{"compound": "BaSc2F8", "space_group": "Cmmm, no. 65", "method": "r2SCAN+rVV10", "enthalpy of formation [eV atom⁻¹]": -4.2}